DFT results

With r2SCAN+rVV10, we obtain for a surface Ni atom (bonded to 6 Al and 3 Ni, and to N of the adsorbate; 0.2 Å below the adsorbate-free surface's top heavy atom; one of 2 alike) beside reacted NF3 (split into N (on Al and Ni) and 3 × F (on Al)) on clean (110) surface of NiAl (1.08 nm⁻² coverage) (remark: other products may be lower) a d$_{min}$(Ni–Al) of 2.25 angstrom, a longest Ni–Al bond length of 2.78 angstrom, a Ni-Ni bond length (min) of 2.49 angstrom, a longest Ni-Ni bond distance of 2.82 angstrom and an interatomic distance of the Ni-N bond (substrate to adsorbate) of 1.86 angstrom.

Calculations on the reaction SiH(NMe2)3 → Si(NMe2)3* + H* (SiH(NMe2)3 = tris(dimethylamino)silane) at a full inhibitor layer of aniline (bound by aniline → C6H6N* + ½ H2; 2.0 per nm²) on bare W(110) surface (lateral cell area 1.48 nm², under 10 Pa of gas) with transition-state theory on r2SCAN+rVV10 (remark: not checked against measurements; with estimated vibrations) yield a log k$_b$ (base 10, backward reaction, s⁻¹) at 250 °C of 8.2 and a log10 of the reactive sticking probability at 250 °C of -4.3.

With r2SCAN+rVV10, we obtain for monoclinic P21/c ZrO$_2$ with 3.12% cation-site Ba doping and 1.56% of O sites vacant for charge compensation (fully relaxed, single Zr$_{31}$BaO$_{63}$ SQS) (remark: not checked against measurements) a B$_{VRH}$ of 159 GPa and a Hill average of the shear modulus, μ$_H$ of 89 GPa.

Calculations on the aqueous cleavage of the Si-N bond of Si(NHSiH3)3-NH2 (a cluster model of silicon nitride) by water (helped by H2SO4) (3 further explicit waters, etchant at 1 mol/L, its parts already together, an alternative to the lowest path found, associative path) with LC-ωPBE-D3(BJ)/SMD//B3LYP-D4 (remark: this method missed its lab check; ωB97M-V's Si-N barriers are far below those from measured etch rates) yield an overall free-energy barrier ΔG‡ (25 °C, largest climb from the reactants or any earlier minimum) of 42.8 kJ/mol.

Calculations on La replacing Hf in monoclinic HfO$_2$ (lowest-energy configuration for each charge state) with r²SCAN (remark: not checked against measurements) yield a V$_{rel}$ (q = 0) of 13.4 Å^3.

Calculations on Ta(HI)N on N-terminated ε-TaN(10$\bar{1}$1) with RPBE//rev-vdW-DF2 (remark: the same calculation in rev-vdW-DF2 missed its lab check) yield a formation energy ΔE$_f$ with respect to solid tantalum and gaseous HI, NH$_3$ and H$_2$ of -0.30 eV.

With PBE0-D3(BJ)//ωB97X-D3(BJ), we obtain for the gas-phase dissociative electron attachment e⁻ + ScCl3(CO) → ScCl3⁻ + CO (remark: not checked against measurements) a thermochemical reaction threshold ΔE(0 K) of -1.17 eV.

Calculations on the oxidation of the Si–Si bond in the silicon cluster model SiH(SiH$_3$)F-SiH$_3$ by HO$_2$⁻ in aqueous solution (explicit solvation by 3 extra waters, 1 molar etchant, oxidation in more than one elementary step) with r2SCAN-D4/SMD//B3LYP-D4 (remark: this method missed its lab check; no saddle was found, so a constrained structure stands in for it) yield a free energy of the Si–O bond-forming transition state TS1 relative to the isolated reactants at 25 °C of 19.7 kJ/mol.

With RPBE on r2SCAN+rVV10 geometries, we obtain for one Zn atom on defect-free freestanding single-layer GaSe (remark: the same calculation in r2SCAN+rVV10 missed its lab check) a maximum binding energy over all sites, relative to the free atom (positive = bound) of -0.11 eV and an energy at the penetration transition state, referenced to the free atom of 2.54 eV.

With scalar-relativistic r2SCAN, we obtain for an isolated system of one neutral boron atom and one neutral silver atom (lowest electronic state identified) an excitation energy from the lowest to the next electron configuration found at 0.25 Å of 0.41 eV, an excitation energy from the lowest to the next electron configuration found at 0.3 Å of 0.86 eV, an excitation energy from the lowest to the next electron configuration found at 0.6 Å of 0.27 eV, an excitation energy from the lowest to the next electron configuration found at 0.7 Å of 0.53 eV, an excitation energy from the lowest to the next electron configuration found at 0.8 Å of 0.49 eV and an excitation energy from the lowest to the next electron configuration found at 0.9 Å of 0.43 eV.

Calculations on the reaction SiH2Cl* → SiH2* + Cl* on Si/Ti-terminated C54-TiSi2(131) (axes a < b < c) with r2SCAN+rVV10//rev-vdW-DF2 (remark: the same calculation in rev-vdW-DF2 missed its lab check) yield a transition-state energy relative to the adsorbed reactant of 0.26 eV.

Calculations on HN(CH3)2 adsorbed on Mo(321) with detailed balance with unit sticking on RPBE//rev-vdW-DF2 (remark: the same calculation in rev-vdW-DF2 missed its lab check on binding energies) yield a desorption rate constant at 200 °C, log10(k/s⁻¹) of 9.9, a desorption rate constant at 300 °C, log10(k/s⁻¹) of 11.0 and a desorption rate constant at 400 °C, log10(k/s⁻¹) of 11.7.

Calculations on one H2O molecule in HfAl$_2$O$_5$ glass with transition-state theory on rev-vdW-DF2 on r2SCAN+rVV10 geometries (remark: not checked against measurements; a learned potential made the glass; may hold only below about 10^-1 Pa; for the intact gas, which may also react with the glass; may be too low, as a cell with no path isn't counted; uncertain by an order of magnitude or more; a real film may be far more permeable; in some cells the gas reacts beyond the saddle) yield a log10 P (P in mol m⁻¹ s⁻¹ Pa⁻¹, dilute gas, 25 °C, median of 2 cells) of -48.8.

With r²SCAN, we obtain for an O atom (bonded to 1 In, 1 Ga and 1 Zn; 2.82 Å from the defect) at an O vacancy holding two H (charge 0; as two H on metals; the missing O was bonded to 1 In and 2 Ga; nearest metals Ga at 1.6 Å, In at 2.2 Å, Ga at 2.5 Å, Zn at 2.9 Å and Ga at 3.6 Å) in InGaZnO$_4$ (amorphous, low density, 5.53 g/cm³) (remark: not checked against measurements; a learned potential made the glass; with the core hole its sign may differ) an O 1s binding energy shift in the initial-state approximation, relative to the O mean in the pristine film of -0.39 eV and an O 1s binding energy shift in the initial-state approximation, relative to the same atom without the defect of -0.08 eV.

With r2SCAN+rVV10, we obtain for the band of the bend of SiH bonded to three Si (2 modes per cell) at the reacting site before the step Si-H* + HfCl4 → Si-HfCl3* + HCl on Si(100)-(2×1), with one H on each dimer atom (1.2 nm² cell) a lowest harmonic frequency in the band of 613 1/cm and a highest harmonic normal-mode frequency within the band of 621 1/cm.

Calculations on interstitial Si in β-Si3N4 (space group P63/m) (net spin 1 μB at charge +1 and 0 μB at charge 0) with r²SCAN (remark: the spin is unsure; such values missed their lab check) yield a full width at half maximum of the emission band at 0 K for electron capture at charge +1 of 0.41 eV and an emission FWHM at 0 K for hole capture in charge state 0 of 0.50 eV.